Calculated properties

With AM05, we obtain for AgCu [P4/mmm] (-2% uniaxial strain along [100]) (remark: doubtful) an average Fermi velocity of 11.47 10⁵ m/s.
Calculations on HfN [F-43m] with DFT-LDA (remark: doubtful) yield an average Fermi velocity of 7.336 10⁵ m/s.
With DFT-LDA, we obtain for cubic NiTa [Pm-3m] (remark: doubtful) an average Fermi velocity of 3.653 10⁵ m/s.
Calculations on Hf2Sn [I4/mmm] (+1.5% biaxial strain in the (001) plane) with r²SCAN+SOC yield an average Fermi velocity of 3.356 10⁵ m/s, an energy relative to the unstrained structure of 6.528 meV per atom and a ⟨σ_∥⟩ (tension positive) of 3.160 GPa.
With DFT-LDA, we obtain for hexagonal AgCuIn2 [P-6m2] (remark: doubtful) an average Fermi velocity of 9.781 10⁵ m/s.
With EV93, we obtain for tetragonal Pb2SeTe [P4/mmm] (remark: doubtful) an average Fermi velocity of 3.548 10⁵ m/s.
Calculations on tetragonal Pd2Si [I4/mmm] with HSE06 hybrid DFT (remark: doubtful) yield an average Fermi velocity of 10.26 10⁵ m/s.
Calculations on hexagonal SnSrZn [P-6m2] (in the SrAgSn lattice) with r2SCAN meta-GGA (remark: doubtful) yield an average Fermi velocity of 6.557 10⁵ m/s.
Calculations on rhombohedral BaIrLa2 [R-3m] (biaxial ε_∥ = +0.5%, (0001) plane) with TM (remark: doubtful) yield an average Fermi velocity of 2.870 10⁵ m/s.
Calculations on orthorhombic AlInPSb [Pmmm] (in the InGaPSb lattice) with DFT (PBEsol) (remark: doubtful) yield an average Fermi velocity of 8.611 10⁵ m/s.
With r2SCAN meta-GGA, we obtain for trigonal CV2 [P-3m1] an average Fermi velocity of 2.375 10⁵ m/s.
Calculations on rhombohedral elemental silicon (Si) [R-3m] with r²SCAN+SOC (remark: doubtful) yield an average Fermi velocity of 15.65 10⁵ m/s.